{"formula": "amorphous SiO2 with 4.1 OH per nm²", "case": "surface O atom (bonded to Si, and to Xe of the adsorbate; accepting an H bond from O; 0.7 Å below the adsorbate-free surface's top heavy atom) beside reacted XeF2 (split into FXe (on O) and F (on Si)), coverage 0.69 per nm²", "xc": "r2SCAN on r2SCAN+rVV10 geometries", "remark": "one small patch, and a learned potential made the glass; the surface is metastable, as it has a lower form; other products may be lower", "Bader charge of O (ground state) [e]": -1.30, "Bader charge of O (with the core hole, counting its charge) [e]": -0.81}
{"formula": "baddeleyite-type HfO₂", "case": "Al atom occupying a Hf lattice site complexed with a F atom occupying an O lattice site, O site (3 × Hf, 2.04–2.14 Å), q = 0", "xc": "DFT-r2SCAN", "Bader charge of O (one atom 5.1 Å from the defect's centre) [e]": -1.34, "Bader charge of O (one atom 5.3 Å from the defect's centre) [e]": -1.30}